| Compound | System | Functional | Remark | Result |
|---|---|---|---|---|
| β-Si3N4(0001) slab with 6.0 NH2 and 6.0 NH surface sites per nm² | reaction N-H* + N-Si(NH2)3* → (N)2Si(NH2)2* + NH3 (condensation; following N-H* + SiCl4 → N-SiCl3* + HCl and then N-SiCl3* + NH3 → N-SiCl2(NH2)* + HCl and then N-SiCl2(NH2)* + NH3 → N-SiCl(NH2)2* + HCl and then N-SiCl(NH2)2* + NH3 → N-Si(NH2)3* + HCl; the grafted Si is bonded to one NH of the surface), 1.50 nm² cell | r²SCAN+rVV10 | not checked against measurements; a higher saddle may lie on the way | barrier height ΔE‡ 2.09 eV |
| (110) surface of diamond covered with hydrogen except at the reaction site | reaction PH3(g) → PH2* + H* (dissociative adsorption) at two bonded surface atoms (bare C and bare C), 1.07 nm² cell | HSE06-D3(BJ)//r²SCAN+rVV10 | r2SCAN+rVV10 missed its lab check on barriers | activation energy from the adsorbed state 0.30 eV; energy of the transition state above the separated reactants 0.01 eV; activation energy of the reverse reaction 2.65 eV; E_a,overall (largest energy increase from any state to a later one) 0.30 eV |
| TiO2 in the amorphous state | reaction Ti-O + CH3OH → Ti-OCH3 + H-O of one molecule with one Ti-O bond, at one 1.97 Å bond picked as typical, with the attacked Ti bonded to 6 O, and the leaving O to 3 Ti at angles of 102° and 145° to the bond | rev-vdW-DF2 on r²SCAN+rVV10 geometries | barely checked against measurements; a learned potential made the glass; other bonds change too; probably about 0.2 eV too low, to judge by coupled cluster on molecules; the search is unsure in glasses with a metal; includes the molecule's move from another atom, where it may react more easily; the attacked bond doesn't fully break | activation energy relative to the molecule's lowest-energy state next to the bond 1.78 eV |
| otherwise H-saturated Ge(001)(2×1) | reaction F* + H* → HF(g) (recombinative desorption) at neighbouring atoms of two dimers in one row (Ge-F and Ge-H), 2.56 nm² cell | HSE06-D3(BJ)//r²SCAN+rVV10 | r2SCAN+rVV10 missed its lab check on barriers | E_act 1.94 eV; backward barrier from the adsorbed products 0.39 eV; overall kinetic barrier for reaction and desorption (largest cumulative climb between any state and a later one) 1.94 eV |
| Si0.5Ge0.5(100)-(2×1), with one Cl on each dimer atom | etch step (*GeCl)(*Si)2SiCl + HCl(g) → (*GeCl)(*Si)SiCl2 + *SiH (HCl breaking the Si-Si back bond), at the Si that starts bonded to Cl at 2.05, Si at 2.34, Si at 2.36 and Ge at 2.47 Å, whose 2.36 Å bond breaks, 1.22 nm² cell | r²SCAN+rVV10 | this method missed its lab check on barriers; one random arrangement of the alloy | activation energy from the adsorbed state 1.63 eV; ΔE_TS vs. isolated reactants 1.46 eV; reverse barrier height 1.54 eV; overall activation barrier ΔE‡ (largest uphill difference between any state and a subsequent one) 1.63 eV |
| OH-terminated α-cristobalite SiO2(101) with 4.9 OH nm⁻² as single silanols | reaction O-NbF4* + H2O → O-NbF3(OH)* + HF (co-reactant's ligand exchange; following O-H* + NbF5 → O-NbF4* + HF; the grafted Nb is bonded to one O and one OH of the surface), 1.63 nm² cell | HSE06-D3(BJ)//r²SCAN+rVV10 | r2SCAN+rVV10 missed its lab check on barriers | activation energy from the adsorbed state 0.85 eV; ΔE_TS (vs. separated reactants) -0.03 eV; backward activation energy from the adsorbed product complex 0.03 eV; overall kinetic barrier (largest E_later − E_earlier over all pairs of states, counting desorption) 1.30 eV |
| H-covered Si(001)-(2×1) with rebonded SB step edges, apart from the reacting sites | reaction CH3* + H* → CH4(g) (recombinative desorption) at the two atoms of the upper terrace's last dimer (Si-CH3 and Si-H), 4.73 nm² cell | HSE06-D3(BJ)//r²SCAN+rVV10 | r2SCAN+rVV10 missed its lab check on barriers; a bare dimer is flat rather than buckled in some state | E_act 2.84 eV; backward barrier from the adsorbed products 1.17 eV |
| Ru(10-10) with 1.1 Cl/nm² on the terrace | etch step *RuCl + *Cl → RuCl2(g) (the Ru is an adatom, and takes Cl from the terrace), 0.92 nm² cell | RPBE//r²SCAN+rVV10 | not checked against measurements; its electronic state is in doubt; r2SCAN+rVV10's magnetism here may be an artefact; the saddle may be that of another motion | E_act 0.41 eV; backward barrier from the adsorbed product state 0.05 eV |
| (10-10) surface of GaN with one NH2 group on each outermost gallium atom and one hydrogen atom on each outermost nitrogen atom | reaction N-GaMe2* + NH3 + NH3 → N-GaMe(NH2)* + CH4 + NH3 (co-reactant's ligand exchange; following N-H* + GaMe3 → N-GaMe2* + CH4; the grafted Ga is bonded to one N and one NH2 of the surface), 0.99 nm² cell | RPBE//r²SCAN+rVV10 | r2SCAN+rVV10 missed its lab check on barriers; a higher saddle may lie on the way; a lower path may exist | activation energy from the adsorbed state 1.78 eV; ΔE_TS (vs. separated reactants) 1.68 eV; backward activation energy from the adsorbed product complex 2.30 eV |
| hydroxylated bixbyite In2O3(111) with 3.4 bridging OH/nm² | reaction O-ZnMe* + H2O → O-Zn(OH)* + CH4 (co-reactant's ligand exchange; following O-H* + ZnMe2 → O-ZnMe* + CH4; the grafted Zn is bonded to one O and one OH of the surface), 1.78 nm² cell | r²SCAN+rVV10 | this method missed its lab check on barriers | activation energy from the adsorbed state 1.34 eV; energy of the transition state above the separated reactants 0.21 eV; backward barrier from the adsorbed products 1.02 eV |
| amorphous HfSiO4 | reaction Hf-O + H2S → Hf-SH + H-O of one molecule with one Hf-O bond, at the bond with the lowest transition state found | PBE0-D3(BJ) on r²SCAN+rVV10 geometries | barely checked against measurements; a learned potential made the glass; probably about 0.2 eV too low, to judge by coupled cluster on molecules; the search is unsure in glasses with a metal; the attacked bond doesn't fully break; a higher saddle may lie on the way | activation energy relative to the molecule's lowest-energy state next to the bond 0.74 eV |
| hydroxylated (0001) surface of α-Al2O3 with a bridging OH density of 15.3 nm⁻² | reaction O-Al(OiPr)2* + H2O → O-Al(OH)(OiPr)* + iPrOH (co-reactant's ligand exchange; following O-H* + Al(OiPr)3 → O-Al(OiPr)2* + iPrOH; the grafted Al is bonded to one O and two OH of the surface), 1.37 nm² cell | rev-vdW-DF2//r²SCAN+rVV10 | r2SCAN+rVV10 missed its lab check on barriers | activation energy from the adsorbed state 0.37 eV; energy of the transition state above the separated reactants -0.28 eV; backward barrier from the adsorbed products 0.05 eV; overall kinetic barrier for reaction and desorption (largest cumulative climb between any state and a later one) 0.77 eV |
| otherwise bare InN(10-10) | reaction Ga(CH3)2* → GaCH3* + CH3* (decomposition of an adsorbed fragment; the group's CH3 moves to a surface In atom that is three or more bonds from its site, and its Ga atom bonds to a surface N atom that is two bonds from its site) at two bonded surface atoms (In-H and N-Ga(CH3)2), 1.61 nm² cell | r²SCAN+rVV10 | this method missed its lab check on barriers | E_act 0.39 eV; activation energy of the reverse reaction 0.44 eV |
| LaF3(0001) | ligand transfer F* + SiBr(CH3)3 → Br* + SiF(CH3)3, which hands Br to a top La atom (originally bonded to 9 F), 1.33 nm² cell | r²SCAN+rVV10 | this method missed its lab check on barriers | activation energy from the adsorbed state 0.70 eV; ΔE_TS (relative to the separated reactants) 0.06 eV; backward barrier from the adsorbed product state 0.43 eV |
| fluorinated (-111)-oriented slab of monoclinic HfO2 with 18.3 × 10¹⁴ fluorine atoms per cm² | ligand transfer F* + Si(CH3)3(NMe2) → NMe2* + SiF(CH3)3, which hands NMe2 to a top Hf atom (originally bonded to 5 F and 3 O), 1.31 nm² cell | RPBE//r²SCAN+rVV10 | r2SCAN+rVV10 missed its lab check on barriers; a lower path may exist; the starting site has a lower form; the surface is metastable, as it has a lower form | activation energy from the adsorbed state 1.28 eV; ΔE_TS (relative to the separated reactants) 1.83 eV; backward barrier from the adsorbed product state 1.53 eV; overall barrier height with desorption, max(E_j − E_i) for state j after state i 1.83 eV |
| clean (11-20) surface of 4H-SiC | etch step CHF3(g) → CF2 (on 1 C and 1 Si) + F (on 1 Si) + H (on 1 C) (CHF3 breaking its C-F bond), 1.07 nm² cell | rev-vdW-DF2//r²SCAN+rVV10 | not checked against measurements; other bonds change too | activation energy from the adsorbed state 0.18 eV; ΔE_TS (relative to the separated reactants) -0.17 eV; activation energy of the reverse reaction 2.84 eV; E_a,overall (largest rise from any state to a later one) 0.18 eV |